crystal	symmetry	method	B0 [GPa]
rhombohedral Mg2Al3InSe8	R-3m, rhombohedral	DFT-PBEsol	64